DFT results

At the r2SCAN on HSE06 geometries level, C on O's site next to Ca on Al's site in alpha-Al2O3 [R-3c] (charge 0, spin 1/2, about C1 symmetry, nucleus: O with 1 C at 1.51 Å and 3 Al at 1.86 to 2.20 Å, 1.51 Å from the atom with the most spin) (remark: this charge is never the stable one; in a test radical the isotropic part was over 25% off the all-electron value) shows an a_iso(¹⁷O) of -16.4 MHz and a uniaxial hyperfine constant b of the oxygen-17 nucleus (A∥ = a + 2b) of -10.1 MHz.
At the r2SCAN ΔSCF on HSE06 geometries level, an O atom (bonded to 1 Si at 1.64 Å and 1 Hf at 1.96 Å with an angle of 127°; 2.0 Å into the amorphous SiO2 from the SiO2/HfO2 interface nearest the channel's upper face) in a stack of Si0.5Ge0.5(001) channel strained to Si with HfO2/SiO2 as gate dielectric (remark: atoms' shifts narrowly missed their lab check; one small model of the interface; the alloy is an ordered stand-in; a final state kept from drawing electrons into an empty level) shows an O 1s binding energy minus its mean inside the amorphous SiO2 on the top side of the channel of -0.74 eV.
According to DFT-HSE06, a Si dangling bond (backed by three Si, a centre of the Pb family) near the interface of Si2N2O layer on Si(001) (0.8 Å into the Si from interface 1, total charge 0, reaction: Si• + HF → Si-F + H) (remark: one path at one site in one model; an end point may not be fully relaxed; not checked against measurements) has a reaction energy from isolated reactants to isolated products of 0.61 eV.
At the transition-state theory on rev-vdW-DF2//r2SCAN+rVV10 level, the reaction N-SiI3* + NH3 → N-SiI2(NH2)* + HI (co-reactant's ligand exchange; following N-H* + SiI4 → N-SiI3* + HI; the grafted Si is bonded to one NH of the surface) on β-Si3N4(0001) with NH2 at 6.0 × 10¹⁴ cm⁻² and NH at 6.0 × 10¹⁴ cm⁻² (simulation box cross-sectional area: 1.50 nm2) (remark: r2SCAN+rVV10 missed its lab check on barriers) shows a log10 of the rate constant (s⁻¹) for reaction from the adsorbed state at 300 °C of 8.5 and a log10 of the rate constant (s⁻¹) for reaction from the adsorbed state at 400 °C of 9.1.